Simulation summary

1. orthorhombic As1 Bi3 O4 Se3 (#38): DFT (r2SCAN) (remark: doubtful: the cell and its end members may not have kept one structure) ΔE$_{mix}$ vs. Amm2 Bi$_4$Se$_3$O$_4$ and Amm2 As$_4$Se$_3$O$_4$ -20.77 meV per atom
2. rhombohedral ordered Sc$_{0.4}$In$_{0.6}$N (11$\bar{2}$0) surface (#160), 5.2 Å film: hybrid DFT (HSE06) calculated E$_g$ 1.6 eV